DFT results

r²SCAN+rVV10 gives a free-standing (111) film of 6 cation layers cut from polar orthorhombic (Pca21) Hf0.5Zr0.5O2 (polar axis c, Hf and Zr in alternate planes, with 1 × (OH⁻ added on the positive face and H⁺ added on the negative face), doped with 2 Y for Hf and 1 O vacancy per 45 Å² cell, dopants in the middle layers) (remark: not checked against measurements; the doped film is only metastable) a solution energy with chemical potentials set by bixbyite-type Y2O3 and m-HfO2 of 0.357 eV per Y. one-shot HSE06 on r²SCAN+rVV10 orbitals and geometries gives a freestanding (001)-oriented antipolar Pbca ZrO2 thin film with a thickness of 6 cation layers (indexed using lattice constants 10.1 × 5.3 × 5.1 Å, uncoated, 1 V_O and 2 Zr-site Y per lateral cell of 53 Å², dopants confined to the second cation plane from the top) (remark: not checked against measurements) a solution energy with chemical potentials set by bixbyite-type Y2O3 and m-ZrO2 of -0.277 eV per Y. r²SCAN+rVV10 gives an M-phase (P21/c) HfO2 (111) film with 6 layers of metal ions and vacuum on both sides (bare, defects per 49 Å²: 2 Y on Hf and 1 V_O, dopant position: cation layer 1 (surface)) (remark: not checked against measurements) a solution energy with chemical potentials set by bixbyite-type Y2O3 and m-HfO2 of -0.326 eV per Y and a ΔE_vac(doped) − ΔE_vac(undoped) with ΔE_vac taken as dopant-side face minus far face of -0.31 eV. one-shot HSE06 on r²SCAN+rVV10 orbitals and geometries gives a free-standing wurtzite (P6_3mc) AlN(0001) slab with 7 cation layers (p(2×2), +P face capped with 3 OH⁻ and −P face with 3 H⁺, 1 Y on Al sites per 33 Å², dopants in the top cation layer of the +P face) (remark: not checked against measurements; includes a lasting rearrangement of the host) a solution energy (taking up rock-salt YN and giving off wurtzite AlN) of -1.157 eV per Y.